When L12 Ag3Au is calculated with PET-OMat-S (machine-learned potential), the mixing energy relative to Au and Ag in the Fm-3m structure is -55.22 meV per atom.